Computed values

Calculations on ScNi2 [Fd-3m] with r²SCAN yield a lowest zone-center optical phonon frequency (negative if imaginary) of 120.5 cm-1.
With PET-OMat-S (machine-learned potential), we obtain for monoclinic La₃Zn₄Sn₂ [#12] a lowest zone-center optical phonon frequency (negative if imaginary) of 19.45 cm-1.
Calculations on hexagonal LiAgGe₂ [#187] with r²SCAN yield a lowest zone-center optical phonon frequency (negative if imaginary) of -30.41 cm-1.
Calculations on C20H8S2 [P21/c] (at 1.5 GPa) with rVV10 yield a lowest zone-center optical phonon frequency (negative if imaginary) of 46.76 cm-1.
Calculations on orthorhombic Pd₂PtFe₅ [#65] with EAM (force field) yield a lowest zone-center optical phonon frequency (negative if imaginary) of 54.54 cm-1.
With SevenNet-0 (machine-learned potential), we obtain for CaSF [C2/m] a lowest zone-center optical phonon frequency (negative if imaginary) of 83.13 cm-1.
Calculations on Gd2S2Te [I4/mmm] with PET-OMat-S (machine-learned potential) yield a lowest zone-center optical phonon frequency (negative if imaginary) of -39.50 cm-1.
With PET-OMat-S (machine-learned potential), we obtain for orthorhombic Nb₂CoNi₃ [#65] a lowest zone-center optical phonon frequency (negative if imaginary) of 122.2 cm-1.
Calculations on monoclinic Hf₂InTe₄ [#10] with GGA-PBEsol yield a lowest zone-center optical phonon frequency (negative if imaginary) of 40.80 cm-1.
Calculations on rhombohedral Li₂HCl [#166] (under biaxial strain of +2% in the (0001) plane) with GGA-PBEsol yield a lowest zone-center optical phonon frequency (negative if imaginary) of 216.4 cm-1.
Calculations on orthorhombic ordered Cs₀.₅Na₂.₅As [#71] with BEEF-vdW yield a lowest zone-center optical phonon frequency (negative if imaginary) of 33.26 cm-1.
With PET-MAD-S 1.6 (machine-learned potential), we obtain for tetragonal Rb₂NaAuH₆ [#139] a lowest zone-center optical phonon frequency (negative if imaginary) of 60.82 cm-1.
With HSE, we obtain for Sc4CPb2 [I4/mmm] a lowest zone-center optical phonon frequency (negative if imaginary) of 72.96 cm-1.
With GGA-PBEsol, we obtain for hexagonal FeNi₇ [#187] a lowest zone-center optical phonon frequency (negative if imaginary) of 137.5 cm-1.
With GGA-PBEsol, we obtain for tetragonal YInOTe₂ [#129] a lowest zone-center optical phonon frequency (negative if imaginary) of 24.72 cm-1.
Calculations on HfTiAl [P63/mmc] with GGA-PBEsol yield a lowest zone-center optical phonon frequency (negative if imaginary) of 67.20 cm-1.
Calculations on hexagonal ordered Al₂In₀.₅Ga₀.₅N [#187] with GGA-PBEsol yield a lowest zone-center optical phonon frequency (negative if imaginary) of 31.49 cm-1.
With MACE-MPA-0 (machine-learned potential), we obtain for hexagonal LuNi₃Si₂ [#191] a lowest zone-center optical phonon frequency (negative if imaginary) of 43.26 cm-1.
With GGA-PBEsol, we obtain for Ba4MgIn3 [R-3m] a lowest zone-center optical phonon frequency (negative if imaginary) of 39.90 cm-1.
With PET-MAD-S 1.6+D3(BJ) (machine-learned potential), we obtain for RbBaTeF [P4/nmm] a lowest zone-center optical phonon frequency (negative if imaginary) of 46.82 cm-1.
With EAM (force field), we obtain for monoclinic Co₆Ag [#12] a lowest zone-center optical phonon frequency (negative if imaginary) of 90.21 cm-1.
With EAM (force field), we obtain for monoclinic Pt₇Ag₄ [#12] a lowest zone-center optical phonon frequency (negative if imaginary) of 55.10 cm-1.
Calculations on cubic Ag₇Ge [#225] with PET-OMAD-S (machine-learned potential) yield a lowest zone-center optical phonon frequency (negative if imaginary) of 41.17 cm-1.
With GGA-PBEsol, we obtain for tetragonal Pb₂GeO₄ [#139] a lowest zone-center optical phonon frequency (negative if imaginary) of -68.77 cm-1, a direction-averaged optical dielectric constant of 7.134, an onset of the high-absorption region (α ≥ 10/μm) of 2.712 eV, a reflectance (589 nm) of 26.06 %, a refractive index at a wavelength of 589 nm of 3.086 and an imaginary refractive index (589 nm) of 0.001.
Calculations on monoclinic MgAgAlSe₃ [#8] with PET-OMat-S+D3(BJ) (machine-learned potential) yield a lowest zone-center optical phonon frequency (negative if imaginary) of 31.72 cm-1.
Calculations on CoPtNi2 [P4/mmm] with GGA-PBEsol yield a lowest zone-center optical phonon frequency (negative if imaginary) of 146.0 cm-1.
With MACE-MPA-0 (machine-learned potential), we obtain for orthorhombic VFeIrNi [#47] a lowest zone-center optical phonon frequency (negative if imaginary) of 146.5 cm-1.
With SevenNet-0 (machine-learned potential), we obtain for Tl3TeO3F3 [R3] (remark: doubtful: it relaxed to a cell whose proportions differ from the given one's by over 8%) a lowest zone-center optical phonon frequency (negative if imaginary) of 27.61 cm-1.
Calculations on Cd5Hg3S7Te [Cm] with PET-OMat-S (machine-learned potential) yield a lowest zone-center optical phonon frequency (negative if imaginary) of 23.47 cm-1.
With GGA-PBEsol, we obtain for hexagonal CsPuCO₅ [#194] a lowest zone-center optical phonon frequency (negative if imaginary) of 37.51 cm-1.
With MACE-MPA-0 (machine-learned potential), we obtain for monoclinic Ba₂AgB₂S₆ [#12] a lowest zone-center optical phonon frequency (negative if imaginary) of 47.81 cm-1.
Calculations on trigonal SrAg₂SeTe [#156] with GGA-PBEsol yield a lowest zone-center optical phonon frequency (negative if imaginary) of 39.99 cm-1.